Computed values

We ran DFT (r2SCAN) on Ca2BiO2(AsO4) (space group Cmc21) and found that its net magnetization is 0.00 μ_B/atom.
When Mn2MoO6 (space group P312) is calculated with r2SCAN+U, the net magnetization is 0.22 μ_B/atom.
When manganese iron chloride (Mn2FeCl6) (space group P42/mnm) is calculated with PBE+U, the net magnetization is 0.00 μ_B/atom.
When orthorhombic neodymium manganite is calculated with r2SCAN+U+rVV10 (remark: 4f moments left out; the magnetic order is undecided), the net magnetization is 0.80 μ_B/atom.